Simulation summary

r2SCAN + SOC run on LuZn12 in I4/mmm, r2SCAN structure finished: ballistic conductance per unit area across the (001) plane = 0.598 ×10¹⁵ S/m², ballistic conductance per unit area across the (100) plane = 0.393 ×10¹⁵ S/m², ballistic conductance per unit area across the (110) plane = 0.412 ×10¹⁵ S/m², ballistic conductance per unit area across the (101) plane = 0.556 ×10¹⁵ S/m², ballistic conductance per unit area across the (111) plane = 0.529 ×10¹⁵ S/m²
r2SCAN-D4/SMD//B3LYP-D4 with no outer waters run on complexation reaction [WOF₄(H₂O)] + HF ⇌ [WF₅(OH)] + H₂O in aqueous medium (remark: not checked against measurements, and ωB97M-V/SMD's mean absolute error on binding constants is 8.1 log units) finished: decimal logarithm of the equilibrium constant K at 25 °C = -6.7
GGA-PBEsol run on α-cristobalite SiO2(101) with 4.9 single silanols per nm², band of the symmetric C-H stretch of CH3 bonded to N (4 modes per cell) at the reacting site before the step O-Hf(C5H5)(NMe2)2* → O-HfH(C5H5)(NMe2)* + MeN=CH2 (earlier: HfCp(NMe2)3 binds at O-H and loses NMe2 as HNMe2), 1.6 nm² cell finished: mean bond length ⟨r⟩ of the stretching bonds = 1.110 Å
HSE06 hybrid DFT run on hafnon (hafnium orthosilicate), vacant oxygen site adjacent to hydrogen in an interstitial position, most stable configuration of each charge state (remark: the supercell may bias an open shell's anisotropy; a doubtful electronic state; not checked against measurements) finished: (-1/-2) charge transition level above the VBM at -1.5% hydrostatic volume change = 6.092 eV, (-1/-2) charge transition level above the VBM at +1.5% hydrostatic volume change = 5.934 eV, (-1/-2) charge transition level above the VBM at -2% biaxial strain in the (001) plane = 6.121 eV, (-1/-2) charge transition level above the VBM at +2% biaxial strain in the (001) plane = 5.892 eV, ε(-1/-2) − E_VBM for the lowest-energy orientation under [100] uniaxial stress at -1% strain = 6.054 eV, ε(-1/-2) − E_VBM for the lowest-energy orientation under [100] uniaxial stress at +1% strain = 6.006 eV
scalar-relativistic LDA run on pair of neutral Pd and Xe atoms in vacuum, most stable electronic state found, E = 0 for the dissociated atoms (remark: not checked against measurements) finished: interaction potential at an internuclear distance of 0.35 Å = 9155.9 eV, interaction potential at an internuclear distance of 0.4 Å = 6350.8 eV, interaction potential at an internuclear distance of 0.45 Å = 4600.4 eV, interaction potential at an internuclear distance of 0.5 Å = 3414.5 eV, interaction potential at an internuclear distance of 0.6 Å = 1933.4 eV, interaction potential at an internuclear distance of 0.7 Å = 1119.2 eV
GGA-PBEsol run on HfO₂:Sr (Pca2₁, 3.12% cation-site substitution, 1.56% of O sites vacant for charge balance), Hf₃₁SrO₆₃ SQS (one configuration), (001) film strained biaxially by -2%, collective polarization reversal with role reversal of polar and spacer layers (remark: not checked against measurements) finished: polarisation switching barrier = 80.1 meV per formula unit, end-point energy difference of the switching path (final minus initial) at fixed dopant arrangement = 27.3 meV per formula unit, spontaneous polarisation along c, taken as half the switched charge = 55.7 μC cm⁻²
r2SCAN+rVV10 run on vacancy-compensated In-doped Hf₀.₅Zr₀.₅O₂ (monoclinic, P21/c) with 18.8% In on cation sites and 4.69% vacancies on O sites, unstressed, disorder represented by a single Hf₁₃Zr₁₃In₆O₆₁ quasirandom cell (remark: not checked against measurements) finished: shortest edge length of the pseudo-cubic unit cell = 5.161 Å, pseudocubic lattice parameter b_pc, with a_pc ≤ b_pc ≤ c_pc = 5.182 Å, max(a_pc, b_pc, c_pc) = 5.307 Å
RPBE//r2SCAN+rVV10 run on Ru(0001) slab carrying a complete H adlayer in the fcc hollows, (cyclopentadienyl)tris(dimethylamido)hafnium adsorbed, 1.01 nm² periodic slab model (remark: not checked against measurements; a lower, reacted state exists) finished: adsorption energy of the intact molecule, negative when bound = 0.80 eV